Within ωB97M-V//ωB97X-D3(BJ), the gas-phase ion-pair formation e⁻ + RuBr(CO)3 → RuBr(CO)2⁻ + CO⁺ + e⁻ (remark: not checked against measurements; unsure, as CCSD(T) disagrees) is found to have a thermochemical threshold energy at 0 K of 12.87 eV. Within B2GP-PLYP-D3(BJ)//ωB97X-D3(BJ), the gas-phase dissociative electron attachment e⁻ + SiH2(iPr) → SiH2⁻ + iPr (remark: not checked against measurements) is found to have a thermochemical threshold energy at 0 K of 1.44 eV. the gas-phase dissociative ionization e⁻ + CoOBr2 → CoBr2⁺ + O + 2 e⁻ was studied in PBE0-D3(BJ)//ωB97X-D3(BJ) (remark: not checked against measurements; a ground state's spin is unsure), where its thermochemical threshold energy at 0 K equals 11.72 eV. Within CCSD(T)//ωB97X-D3(BJ), the gas-phase dissociative ionization e⁻ + Mg(CF3)Cl → MgCl + CF3⁺ + 2 e⁻ (remark: not checked against measurements) is found to have a thermochemical threshold energy at 0 K of 11.87 eV. the gas-phase ion-pair formation e⁻ + Mn(CO)3 → Mn(CO)2⁻ + CO⁺ + e⁻ was studied in r²SCAN-D4//ωB97X-D3(BJ) (remark: not checked against measurements; a ground state's spin is unsure), where its thermochemical threshold energy at 0 K equals 14.27 eV. Within B2GP-PLYP-D3(BJ)//ωB97X-D3(BJ), the gas-phase dissociative electron attachment e⁻ + InH2(hmds) → InH(hmds) + H⁻ (hmds: bis(trimethylsilyl)amido) (remark: not checked against measurements) is found to have a thermochemical threshold energy at 0 K of 2.36 eV. dissociative electron ionisation of isolated Ga(CF<sub>3</sub>) (products: Ga, CF<sub>3</sub>⁺, 2 e⁻) was studied in PBE0-D3(BJ)//ωB97X-D3(BJ) (remark: not checked against measurements), where its thermochemical threshold energy at 0 K equals 11.71 eV. the gas-phase electron–CH<sub>3</sub>F collision process yielding the CH<sub>2</sub>F⁺ fragment ion, a neutral H atom and 2 free electrons was studied in B2GP-PLYP-D3(BJ)//ωB97X-D3(BJ) (remark: this method's mean absolute error is over its lab check's limit), where its thermochemical threshold energy at 0 K equals 13.21 eV.